Simulation summary

Compound & Space group & Case & lab value & Functional & Work function Φ [eV] \\
\hline
RuPt4 & I4/mmm & (110) surface, 5.9 Å film & - & PBE & 5.5 \\
(110) face-centered cubic Hf surface & - & 4.7 Å film & Hf (P63/mmc): work function 3.53 eV (Richardson plot, bulk metal, thermionic emission) & PBEsol & 3.5 \\
(100) LaAgCoGe$_2$ surface & I$\bar{4}$m2 & 8.4 Å film & - & PBEsol & 3.6 \\
(100) Pd$_2$GeSi surface & Pmn2$_1$ & 5.2 Å film & - & WC & 4.5 \\
(001) PtCu$_2$ surface & I4/mmm & 19.6 Å film & - & PBEsol & 4.5 \\
ScAg$_2$ & - & (100) surface slab, about 7 Å thick, with Mg for the outermost Ag & - & PBE & 3.6 \\
(100) Th2S3-type Ti$_2$O$_3$ surface & Pnma & 11.7 Å film & Ti2O3 (R-3c): work function 3.9 eV (single crystal, (10-12) face, UHV cleaved) & LDA+U & 4.7 \\
(001) TiGeSi surface & C2/c & 6.5 Å film & - & PBE & 3.9 \\